First-principles data

The (110) surface of Fe2CoPtB2 in Fmm2 (5.5 Å film) was studied in DFT (PBEsol), where its mean nearest-neighbour distance equals 2.090 angstrom, its slab thickness between the outermost nuclei equals 4.647 angstrom and its shortest interatomic contact equals 2.019 angstrom.
Within r2SCAN+SOC, a (100) slab of tetragonal CuPd2Sc in I4/mmm (8.0 Å film) (remark: doubtful) is found to have an average DOS within approximately ±0.2 eV of the Fermi level of 0.477 states/eV per atom.
A sheet of tetragonal Cu2MoSe4 in I-42m (4 layers) was studied in HSE12s, where its CBM depth below vacuum equals 4.37 eV.
Within r2SCAN+rVV10, Sb substituting for S (site 6 of 6) in HfZrTiS6 in P3m1 (1 in 24) (remark: doubtful: the moment doesn't fit the electron count, so bands are partly filled on this k-mesh) is found to have a net magnetic moment of the simulation cell (spin only) of 0.556 Bohr magnetons and a maximum spin magnetic moment on a single atom of 0.142 Bohr magnetons.
Within hybrid DFT (HSE06), a (010) slab of monoclinic NiPd2Te4 in C2/m (10.2 Å film) is found to have a calculated bandgap of 0.00 eV.
Within DFT (PBEsol), a (110) slab of cubic Cs2F6RuTl in Fm-3m (9.8 Å film) is found to have an average DOS within approximately ±0.2 eV of the Fermi level of 0.658 states/eV per atom, a near-EF spin polarization of -99.09 % and a maximum spin magnetic moment on a single atom of 0.761 Bohr magnetons.
Within vdW-DF-C09, Se substituting for Te (site 5 of 7) in Cd4Hg3Te7 in C2 (1 in 14) (remark: doubtful: it includes the strain energy of another functional's geometry) is found to have a substitution energy of -0.43 eV.
Within r2SCAN+rVV10, a substitutional Nb impurity at the Pt site (Nb_Pt) (site 3 of 3) in tetragonal AlPt3 in P4/mbm (1 in 24) is found to have a substitution energy of -0.86 eV.
Within hybrid DFT (HSE06), a (001) slab of monoclinic C3Hf2V2 in C2/m (14.9 Å film) (remark: doubtful) is found to have a vacuum work function of 4.11 eV.
Within HISS, monoclinic Be2F5Rb in C2 is found to have a calculated largest spacing between adjacent energy levels near the Fermi level of 10.46 eV and a calculated E_LUMO − E_HOMO of 10.46 eV.
A (010) slab of orthorhombic AlIn2Sb3 in Cmc21 (9.1 Å film) was studied in hybrid DFT (HSE06) (remark: doubtful), where its average DOS within approximately ±0.2 eV of the Fermi level equals 0.344 states/eV per atom.
Within MACE-MPA-0 (machine-learned potential), a (001) slab of monoclinic CaCuLaTe3 in P21/m (9.6 Å film) is found to have a surface energy γ of 0.22 J m⁻².